compound; symmetry; theory; result
La4BiTe2Se; P2/m; r²SCAN+rVV10; "unscreened plasma energy of free electrons 3.16 eV; least unscreened plasma energy over polarisations 2.81 eV; lowest plasmon 10.70 eV; sunlight absorbed by an opaque piece 59 %; daylight through a 10 nm film 58 %; width of hyperbolic range 0.00 eV"
UTl2KSe4; No. 10; r²SCAN+rVV10 shifted to the HSE06 gap; "calculated onset above band gap 0.12 eV; onset of direct absorption at 10 per μm 2.23 eV; direct absorption at 589 nm 8.6 per μm; efficiency of an ideal solar cell 0.5 μm thick by direct absorption 29.0 %"
Au5Mg6Ge; No. 65; r2SCAN; states at the Fermi level 0.29 per eV per atom
Zn6Ca5Ba; No. 65; r2SCAN; "field gradient Vzz (Ba) -1.93 ×10²¹ V/m²; field gradient's asymmetry (Ba) 0.90; quadrupole coupling size (Ba) 11.0 MHz; highest NQR line (Ba) 6.21 MHz"
C3H5N5O6; No. 2; r²SCAN+rVV10; electron mass (at 6° from b) 20 m_e
Sn4PdRh2; No. 166; r2SCAN; bulk modulus 122 GPa
Sn3Au7Ca3; No. 176; r2SCAN; resistivity times mean free path along worst axis 25.0 ×10⁻¹⁶ Ω m²
Pd2ZnRb2O6; No. 12; r2SCAN; "nearest neighbours (Pd–O) 2.03 Å; nearest neighbours (Zn–O) 2.11 Å; nearest neighbours (Rb–O) 2.80 Å"
AlCsTe3; No. 14; r²SCAN+rVV10; "elastic constant (C44) 8.0 GPa; elastic constant (C55) 3.9 GPa; elastic constant (C66) 9.5 GPa; elastic constant (C15) 2.9 GPa; elastic constant (C25) 0.3 GPa; elastic constant (C35) -2.3 GPa"
PtCuO2; No. 53; r2SCAN; bulk modulus 183 GPa
Bi2Ag2NaCs3; No. 6; HSE06; calculated band gap 1.20 eV
LaMnRhP2; I-4m2; r2SCAN; mean spins with what they induce (Mn) 3.61 μB
Y4TiRh5; P4/mmm; r2SCAN; "states at the Fermi level per eV per atom of its element (Y 4d) 0.29; states at the Fermi level per eV per atom of its element (Ti 3d) 1.11; states at the Fermi level per eV per atom of its element (Rh 4d) 0.41"
Y3PtAg2; P-3m1; r2SCAN; "unscreened plasma energy of free electrons 4.20 eV; lowest plasmon 11.79 eV; plasmonic quality −ε1/ε2 at 633 nm 0.59; sunlight absorbed by an opaque piece 38 %; daylight through a 10 nm film 51 %; width of hyperbolic range 0.00 eV"
PtIr2RuLa8; No. 10; r2SCAN; formation energy -0.63 eV/atom
Bi2Ba3O7; No. 139; r2SCAN; "interband ε2 (0.5 eV) 0.00; interband ε2 (0.75 eV) 0.81; interband ε2 (1 eV) 11; interband ε2 (1.25 eV) 1.5; interband ε2 (1.5 eV) 0.00; interband ε2 (2 eV) 0.00"
CuSr4; No. 87; r2SCAN; volume 43.3 Å³/atom
Be13Ho; No. 226; r2SCAN; volume 9.4 Å³/atom
C26H30N8O6S2; No. 2; HSE06; "calculated least direct gap 2.73 eV; calculated band gap with spin-orbit coupling 2.73 eV"
YHTe; No. 187; r2SCAN; "hole mass (in the ab plane) 0.17 m_e; hole mass (along c) 1.0 m_e"
Os2YbP2; No. 139; r2SCAN; "mean Bader charge (Yb) 1.48 e; mean Bader charge (Os) -0.41 e; mean Bader charge (P) -0.34 e"
CrSc3Mg2S8; No. 166; r²SCAN shifted to the HSE06 gap; "onset of direct absorption at 1 per μm 2.82 eV; calculated onset above band gap 0.22 eV; onset of direct absorption at 10 per μm 3.19 eV; direct absorption at 589 nm 0.00 per μm; efficiency of an ideal solar cell 0.5 μm thick by direct absorption 6.3 %"
PuAlF6; No. 225; r2SCAN; "nearest neighbours (Al–F) 1.81 Å; nearest neighbours (Pu–F) 2.29 Å"
(H3O)LiSO4; Pna21; r2SCAN; "elastic constant (C44) 16.1 GPa; elastic constant (C55) 16.5 GPa; elastic constant (C66) 19.7 GPa"